Calculated properties

NaO<sub>4</sub>Zn (No. 10)
functional: DFT (PBEsol)
formation energy from the elements: -0.79 eV/atom

CdMg<sub>2</sub>O<sub>4</sub>Zn (No. 123)
functional: r2SCAN meta-GGA
remark: doubtful: it includes the strain energy of another functional's geometry
formation energy from the elements: -2.09 eV/atom

CrCs<sub>3</sub>LiO<sub>4</sub> (No. 15)
functional: PBE+U
formation energy from the elements: -1.71 eV/atom

Al<sub>2</sub>Cd (No. 139)
functional: PET-OMAD-S (machine-learned potential)
formation energy from the elements: 0.09 eV/atom